Simulation summary

Formula; Space group; Case; Functional; Remark; Result
V6WGe; Pm-3; Mo substituting for W, 1 in 4; TM; -; electronic DOS in a window of about ±0.4 eV centered on the Fermi energy 0.925 states/eV per atom
SnPb₅SeTe₅; Pm; -; HSE06; -; volume 33.5 Å³/atom
MoPt₄; I4/m; -; MEAM (force field); -; volume 14.9 Å³/atom
ZnBi₂F₁₂; -; point defect O_F (site 2 of 6) in a sheet, 8.33% O; HSE06; doubtful: two programs disagree under PBEsol; largest local magnetic moment (spin contribution) 0.920 μ_B
Mg2ScPd; F-43m; -; r2SCAN; -; "electronic DOS in a window of about ±0.2 eV centered on the Fermi energy 0.764 states/eV per atom; mean Fermi speed 3.916 10⁵ m/s"
Sr₃BeN₂O (110) surface; P4/mmm; 5.3 Å film; PBEsol; -; electron affinity (EA) 1.84 eV
Ba₂Ag₄SnGe₃; P4̄m2; point defect v_Ba⁰, 30-atom cell; PBEsol; -; electronic DOS in a window of about ±0.4 eV centered on the Fermi energy 0.503 states/eV per atom
titanium orthosilicate; P6₃mc; -; LDA; -; electron effective mass m* 2.70 m_0
InGa₆P₇; R3m; point defect Al_Ga (site 1 of 6), 1 in 18; LDA; -; "calculated largest energy gap near the Fermi level 1.077 eV; calculated electronic gap between occupied and empty levels 1.077 eV"
BaY₂Ag₃; -; slab cut parallel to the (110) plane, about 8 Å thick (on the ordered crystal's own axes), with Eu for the outermost Ba; HSE06; -; calculated VBM–CBM gap 0.00 eV
In₃GaP₃Sb (010) surface; Amm2; 8.4 Å film; HSE06; -; calculated smallest valence-to-conduction band gap at the same k-point 0.886 eV
SrGeV₂O₈ (100) surface; C2/m; 12.6 Å film; HSE06; -; electron affinity (EA) 4.88 eV